Computed values

beta-Pt₂Si, -3% biaxial strain in the (0001) plane | DFT (PBEsol) | D(E) averaged from about 0.2 eV below to about 0.2 eV above E_F 0.221 states/eV per atom | energy relative to the unstrained structure 18.28 meV/atom | average of the two in-plane principal stresses (tension taken as positive) -7.182 GPa
PtCu (P6₃/mmc, hexagonal) | DFT (PBE) | D(E) averaged from about 0.2 eV below to about 0.2 eV above E_F 0.413 states/eV per atom | mean Fermi speed 7.391 10⁵ m/s
Ta2Si (P-3m1) | r2SCAN meta-GGA | D(E) averaged from about 0.2 eV below to about 0.2 eV above E_F 0.358 states/eV per atom | mean Fermi speed 4.973 10⁵ m/s
Cd₂Si₂Sb₃I₃ (Cm, monoclinic) | r2SCAN meta-GGA | D(E) averaged from about 0.2 eV below to about 0.2 eV above E_F 0.289 states/eV per atom
ZrRu2Nb2N5 (Imm2) | r2SCAN meta-GGA | D(E) averaged from about 0.2 eV below to about 0.2 eV above E_F 0.461 states/eV per atom
LiSc (P4/mmm, tetragonal) | r²SCAN+D3(BJ) (remark: doubtful: it relaxed to a cell whose proportions differ from the given one's by over 8%) | D(E) averaged from about 0.2 eV below to about 0.2 eV above E_F 1.224 states/eV per atom | total energy minus that of the P4/nmm configuration in which 17% of pairs are unlike 62.91 meV/atom
AuAg₂Sb (P3m1, trigonal) | RPBE | D(E) averaged from about 0.2 eV below to about 0.2 eV above E_F 0.374 states/eV per atom
Ge₂SiC₃ (P3m1, trigonal) | DFT-LDA | D(E) averaged from about 0.2 eV below to about 0.2 eV above E_F 0.199 states/eV per atom
MoN (P63mc), started as wurtzite | PW91 | D(E) averaged from about 0.2 eV below to about 0.2 eV above E_F 0.638 states/eV per atom | mean Fermi speed 3.355 10⁵ m/s
Ag₂Ga₂Se₃Te (P3m1, trigonal) | PBE+D3(BJ) | D(E) averaged from about 0.2 eV below to about 0.2 eV above E_F 0.749 states/eV per atom
VWS4 (P-6m2) | DFT (PBE) | D(E) averaged from about 0.2 eV below to about 0.2 eV above E_F 0.263 states/eV per atom | spin polarization P close to the Fermi level -43.72 % | largest local magnetic moment (spin contribution) 0.936 μ_B
Mn₂Fe₂PdNi₃ (Pmmm, orthorhombic), -1.5% uniaxial strain along [010] | DFT (PBE) | D(E) averaged from about 0.2 eV below to about 0.2 eV above E_F 1.087 states/eV per atom | spin polarization P close to the Fermi level -48.38 % | largest local magnetic moment (spin contribution) 3.363 μ_B | energy relative to the unstrained structure 0.841 meV/atom | longitudinal stress in uniaxial tension (+) or compression (−) -1.295 GPa
NiFe (P6̄m2, hexagonal) | optB88-vdW | D(E) averaged from about 0.2 eV below to about 0.2 eV above E_F 0.951 states/eV per atom | mean Fermi speed 3.103 10⁵ m/s | spin polarization P close to the Fermi level -52.14 % | largest local magnetic moment (spin contribution) 2.430 μ_B; vs experiment: Fe0.5Ni0.5 (alloy, Fm-3m): ordered moment 2.54 μB (single crystal, for Fe, 300 K, disordered, neutron scattering)
Mn2CoNiSb2 (R3m), at 6 GPa | PW91 | D(E) averaged from about 0.2 eV below to about 0.2 eV above E_F 0.337 states/eV per atom | spin polarization P close to the Fermi level 98.01 % | largest local magnetic moment (spin contribution) 3.363 μ_B
AgCu₂Al (R3̄m, rhombohedral) | r2SCAN meta-GGA | D(E) averaged from about 0.2 eV below to about 0.2 eV above E_F 0.265 states/eV per atom
GaAlNAs (Pmm2, orthorhombic) | DFT (PBE) | D(E) averaged from about 0.2 eV below to about 0.2 eV above E_F 0.153 states/eV per atom | mean Fermi speed 4.497 10⁵ m/s